First-principles data

D022 MoNi3 by PBEsol -> D(E) averaged from about 0.2 eV below to about 0.2 eV above E_F 0.750 states/eV per atom, average band velocity magnitude at E_F 3.083 10⁵ m/s, isotropic shear modulus μ (Hill approximation) 107.5 GPa, Young's modulus (Voigt–Reuss–Hill average) 283.4 GPa, elastic stiffness c11 350.4 GPa, elastic stiffness c12 229.2 GPa
LaScRhSi2 (I-4m2) by HSE06 -> D(E) averaged from about 0.2 eV below to about 0.2 eV above E_F 0.396 states/eV per atom
SrCo3Ga2 (P6/mmm), at the lattice parameters of SrIr3Ga2 by HSE06 -> D(E) averaged from about 0.2 eV below to about 0.2 eV above E_F 0.233 states/eV per atom, spin polarization ratio near the Fermi energy 79.14 %, maximum site-projected spin moment 1.871 Bohr magnetons
CuO (cupric oxide) (P42/mmc), under biaxial strain of +4.5% in the (100) plane by PBEsol -> D(E) averaged from about 0.2 eV below to about 0.2 eV above E_F 0.566 states/eV per atom, average band velocity magnitude at E_F 2.906 10⁵ m/s, elastic strain energy 39.52 meV/atom, average in-plane stress (tensile positive) 12.67 GPa
ScCo2Al (Fm-3m), at the lattice parameters of ScCo2Sn by r2SCAN+SOC -> D(E) averaged from about 0.2 eV below to about 0.2 eV above E_F 0.233 states/eV per atom, maximum site-projected spin moment 0.091 Bohr magnetons, largest absolute orbital contribution to an atom's magnetic moment 0.001 Bohr magnetons
Ge4Si3C (Pm), -3.6% (100) biaxial strain, out-of-plane dimension fixed by SCAN -> D(E) averaged from about 0.2 eV below to about 0.2 eV above E_F 0.130 states/eV per atom
A15 trivanadium silicide, uniaxial strain ∥ [111]: -0.8% by r²SCAN -> D(E) averaged from about 0.2 eV below to about 0.2 eV above E_F 1.438 states/eV per atom, elastic strain energy 0.278 meV/atom, uniaxial stress (tension positive) -1.197 GPa
VMoN (P4/nmm) by PBEsol -> D(E) averaged from about 0.2 eV below to about 0.2 eV above E_F 0.552 states/eV per atom
Ti6Al2C (Fm-3m) by MS-PBEl -> D(E) averaged from about 0.2 eV below to about 0.2 eV above E_F 1.052 states/eV per atom, spin polarization ratio near the Fermi energy -52.66 %, maximum site-projected spin moment 0.259 Bohr magnetons
BaIrNiCu (R3m), under biaxial strain of -0.8% in the (0001) plane by HISS -> D(E) averaged from about 0.2 eV below to about 0.2 eV above E_F 0.234 states/eV per atom, elastic strain energy 2.633 meV/atom, average in-plane stress (tensile positive) -2.503 GPa
LaCuGe (P-6m2) by HISS -> D(E) averaged from about 0.2 eV below to about 0.2 eV above E_F 0.420 states/eV per atom, average band velocity magnitude at E_F 2.737 10⁵ m/s
NiCu4Sn (F-43m), at the lattice parameters of AuCu4Sn by MS1 -> D(E) averaged from about 0.2 eV below to about 0.2 eV above E_F 0.598 states/eV per atom
TiGe2 (titanium digermanide) (I4/mmm), at the lattice parameters of WGe2 by HSE06 -> D(E) averaged from about 0.2 eV below to about 0.2 eV above E_F 0.639 states/eV per atom, average band velocity magnitude at E_F 5.922 10⁵ m/s
Zr2Se3Te (P3m1), at the lattice parameters of Pt2Se3Te by rVV10 -> D(E) averaged from about 0.2 eV below to about 0.2 eV above E_F 0.235 states/eV per atom
Ni7Ge (Fm-3m) by HSE06 -> D(E) averaged from about 0.2 eV below to about 0.2 eV above E_F 0.369 states/eV per atom, spin polarization ratio near the Fermi energy -33.74 %, maximum site-projected spin moment 0.846 Bohr magnetons
Mg2Zr2Li (I4/mmm) by r²SCAN -> D(E) averaged from about 0.2 eV below to about 0.2 eV above E_F 0.922 states/eV per atom